Simulation summary

- MoSCl3 (space group C2/c): r²SCAN+U+rVV10 distance between nearest sulfur atoms 2.01 Å, distance between the nearest molybdenum and chlorine atoms 2.35 Å
- Bi4GeTe7 (space group P-3m1): r²SCAN+rVV10 distance between the nearest germanium and tellurium atoms 3.00 Å, distance between the nearest bismuth and tellurium atoms 3.05 Å
- langasite-type Sr3Fe3SbSi2O14: r²SCAN+U distance between the nearest silicon and oxygen atoms 1.60 Å, distance between the nearest iron and oxygen atoms 1.87 Å, distance between the nearest antimony and oxygen atoms 1.98 Å, distance between the nearest strontium and oxygen atoms 2.52 Å
- LiMnI4 (space group P2/m): r²SCAN+U+rVV10 distance between the nearest manganese and iodine atoms 2.76 Å, distance between the nearest lithium and iodine atoms 2.89 Å
- antimony(III) telluride (space group C2/m): r²SCAN+rVV10 distance between the nearest antimony and tellurium atoms 2.83 Å
- chalcopyrite MgSnAs2 (space group I-42d): r²SCAN+rVV10 distance between the nearest magnesium and arsenic atoms 2.61 Å, distance between the nearest tin and arsenic atoms 2.61 Å
- Hf2TiTe6 (space group C2/m): r²SCAN+rVV10 distance between the nearest titanium and tellurium atoms 2.80 Å, distance between the nearest hafnium and tellurium atoms 2.85 Å
- AlRhCl6 (space group C2): r²SCAN+rVV10 distance between the nearest aluminum and chlorine atoms 2.32 Å, distance between the nearest rhodium and chlorine atoms 2.34 Å
- Y8C3N (space group R-3m): r²SCAN+rVV10 distance between the nearest yttrium and nitrogen atoms 2.45 Å, distance between the nearest yttrium and carbon atoms 2.46 Å
- PuMg3Rh4 (space group P4/mmm): DFT-r2SCAN distance between the nearest magnesium and rhodium atoms 2.74 Å, distance between the nearest plutonium and rhodium atoms 2.77 Å
- BaVOF4 (space group Fdd2): r²SCAN+U distance between the nearest vanadium and oxygen atoms 1.61 Å, distance between the nearest vanadium and fluorine atoms 1.90 Å, distance between the nearest barium and fluorine atoms 2.66 Å
- silver selenite (space group P21/c): DFT-r2SCAN distance between the nearest selenium and oxygen atoms 1.71 Å, distance between the nearest silver and oxygen atoms 2.31 Å
- Bi3GeS6 (space group Cmc21): r²SCAN+rVV10 distance between the nearest germanium and sulfur atoms 2.21 Å, distance between the nearest bismuth and sulfur atoms 2.72 Å
- NaSnS2 (space group R-3m): DFT-r2SCAN distance between the nearest tin and sulfur atoms 2.73 Å, distance between the nearest sodium and sulfur atoms 2.89 Å
- V2S9 (space group C2/c): r²SCAN+rVV10 distance between nearest sulfur atoms 2.02 Å, distance between the nearest vanadium and sulfur atoms 2.36 Å
- Cu2CdGeSe3S (space group Cm): DFT-r2SCAN distance between the nearest copper and sulfur atoms 2.27 Å, distance between the nearest germanium and sulfur atoms 2.28 Å, distance between the nearest germanium and selenium atoms 2.39 Å, distance between the nearest cadmium and sulfur atoms 2.57 Å